Simulation summary

A surface W atom (bonded to 10 W, and to Si of the adsorbate; 0.1 Å above the adsorbate-free surface's top heavy atom; one of 2 alike) beside reacted SiCl4 (split into ClSi (on W) and 3 × Cl (on W)) on clean W(110) (adsorption density 0.88 nm⁻²) was studied in PBEsol ΔSCF on r²SCAN+rVV10 geometries (remark: its lab check passed, but had no case like this; other products may be lower), where its W 4f7/2 XPS peak position on a Fermi-referenced binding-energy scale calibrated with one measured line equals 31.25 eV and its W 4f7/2 core-level shift with respect to the substrate line equals -0.14 eV.